First-principles data

Task: estimate the r²SCAN+rVV10 result for a top Al atom (originally bonded to 6 F) carrying 2 hfac (the surface has 2 F fewer) on α-AlF3(01-12), six-coordinated site (in-plane supercell area: 1.92 nm2) (remark: a state may be metastable).
Answer: atoms-in-molecules (AIM) Bader charge of Al 2.65 e, summed ligand Bader charge -1.72 e, Δz(Al), outward positive -0.16 angstrom, shortest surface bond of the Al atom 1.77 angstrom and number of remaining Al–surface bonds 4

Task: estimate the r²SCAN result for Zn-site Al in ordered Mg0.5Zn0.5O (space group No. 26) (ordered alloy).
Answer: aluminum Bader net charge at a total defect charge of +1 2.56 e